Calculations on Sr2CrRuO6 (strontium chromium ruthenium oxide) (space group No. 36) (transition: Curie) with PBE force theorem, mean field yield a mean-field Curie temperature from the magnetic force theorem of 997 K.